Computed values

crystal, space group, theory, bulk modulus [GPa]
ZnCuNiSr, R3m, PET-OMat-S (machine-learned potential), 54
AlW, Fd-3m, GGA-PBEsol, 213